Computed values

| formula | method | newly formed Ti–I bond distance in product 1 [Å] | MBO of the newly formed Ti–I bond in product 1 | charge on Ti in the first product from Hirshfeld population analysis [e] | length of the new aluminum–nitrogen bond in the second reaction product [Å] | Mayer bond index for the Al-N bond formed in the second product | q(Al) (Hirshfeld, second product) [e] |
|---|---|---|---|---|---|---|---|
| the gas-phase ligand exchange Ti(N(CH3)2)4 + AlI3 → Ti(N(CH3)2)3I + Al(N(CH3)2)I2 | ωB97X-D3(BJ) | 2.63 | 0.97 | 0.41 | 1.76 | 1.26 | 0.43 |